Simulation summary

Q: What does MACE-MPA-0 (machine-learned potential) give for orthorhombic Cs3TaS2Se2 in Fmm2 (ε_biax = +1% in the (001) plane)?
A: The energy relative to the unstrained cell is 0.790 meV/atom and the mean in-plane stress, positive in tension is 0.311 GPa.

Q: What does HSE06 hybrid DFT give for tetragonal TiVSi in P4/nmm (+2% [100] uniaxial strain, lateral dimensions fixed)?
A: The theoretical band gap is 0.00 eV.

Task: estimate the DFT-LDA result for ScTlSSe in P-6m2.
Answer: volume 22.6 Å³/atom

Q: What does HSE06 hybrid DFT give for SrTa2O6 in C2/m (on the lattice of CaTa2O6)?
A: The theoretical smallest direct gap is 5.762 eV.
As measured, unstrained SrTa2O6 (orthorhombic, Pnma) has a band gap of 4.4 eV.

Task: estimate the PET-OMat-S (machine-learned potential) result for Ta2Mo3N5 in P-6m2.
Answer: volume 10.5 Å³/atom

Task: estimate the r2SCAN meta-GGA result for TaAlSi in P3212.
Answer: phonon-limited resistivity at 300 K 30.4 μΩ cm

Task: estimate the r²SCAN-L result for Ca2PdAuP2 in Amm2 (remark: doubtful).
Answer: density of states within about 0.4 eV of the Fermi level 0.292 states/eV per atom

Q: What does DFT (PBEsol) give for tetragonal LiLa2AuO2Te2 in P-4m2 (ε_biax = +1.5% in the (001) plane) (remark: doubtful)?
A: The mean electronic relative permittivity is 8.864 and the long-wavelength refractive index (mean over directions) is 2.977.

Q: What does HSE06 hybrid DFT give for tetragonal Pb3Sn2SeTe4 in I4mm?
A: The volume is 32.9 Å³/atom.

Task: estimate the HSE06 hybrid DFT result for rhombohedral CoNi3 in R-3m (remark: doubtful: the cells may be in different spin or electronic states, so their differences needn't come from the stated change).
Answer: volume 11.2 Å³/atom

Q: What does rMS-RPBEl give for tetragonal LaScPt2Zn in I-4m2 (ε_biax = -1.5% in the (001) plane)?
A: The theoretical band gap is 0.00 eV.

Task: estimate the DFT (PBEsol) result for BeCdZn2S4 in R3m.
Answer: energy of formation -0.78 eV/atom

Task: estimate the B3PW91 result for CsNaLiP in R3m (on the lattice of CsNaLiAs).
Answer: theoretical band gap 1.15 eV

Task: estimate the r2SCAN meta-GGA result for tetragonal Mg3SnSe4 in I-42m.
Answer: lowest optical phonon at the zone centre (negative if imaginary) 49.55 cm⁻¹, mean electronic relative permittivity 5.596, long-wavelength refractive index (mean over directions) 2.366 and birefringence (extraordinary less ordinary index) -0.085

Task: estimate the DD-r²SCANH+SOC result for MgHg2Zn2Te5 in R3m.
Answer: theoretical band gap 0.91 eV

Task: estimate the DFT (PBEsol) result for tetragonal ZrAgAl2 in P4/mmm.
Answer: theoretical band gap 0.00 eV

Q: What does r2SCAN meta-GGA give for K2ThSnS4 in P2/m?
A: The energy of formation is -1.60 eV/atom.

Q: What does r2SCAN meta-GGA give for tetragonal Zr4CuAg in P4/mmm?
A: The energy of formation is -0.12 eV/atom.

Task: estimate the WC result for rhombohedral Ta2IrCo3 in R-3m.
Answer: density of states within about 0.2 eV of the Fermi level 1.315 states/eV per atom, spin polarisation near the Fermi level -40.94 % and largest spin moment on one atom 0.703 μB

Task: estimate the PET-MAD-S 1.6 (machine-learned potential) result for monoclinic KHBrI in Pm (remark: without LO-TO splitting).
Answer: top optical phonon 1747 cm-1

Q: What does r2SCAN meta-GGA give for L12 PtNi3 in Pm-3m (-2% biaxial strain in the (110) plane)?
A: The density is 13.24 g/cm³, the mean distance to the nearest neighbour is 2.510 Å, the shortest distance from Pt to its first shell of neighbours is 2.510 Å, the longest distance from Pt to its first shell of neighbours is 2.612 Å and the strain normal to the (110) plane is 1.956 %.

Task: estimate the rMS-RPBEl result for rhombohedral BTe in R-3m (remark: doubtful: it includes the strain energy of another functional's geometry).
Answer: energy of formation 0.13 eV/atom

Task: estimate the HSE06 hybrid DFT result for orthorhombic magnesium selenate in Pmn2_1.
Answer: theoretical band gap 5.43 eV

Task: estimate the DFT (PBEsol) result for monoclinic Cu2CaSnSe3S in Cm.
Answer: energy of formation -0.65 eV/atom